Computed values

Compound	Space group	System	Method	Result
rock-salt CdTe	Fm-3m	-	DFT (LDA)	electronic density of states near the Fermi level (within about 0.2 eV) 0.455 states/eV per atom; mean magnitude of the group velocity on the Fermi surface 5.900 10⁵ m/s
21R-SiC	R3m, no. 160	ε = -3% along [1-100], all other strain components zero	DFT-PBEsol	E(ε) − E(0) 14.98 meV atom⁻¹; σ_uniaxial (tensile > 0) -15.65 GPa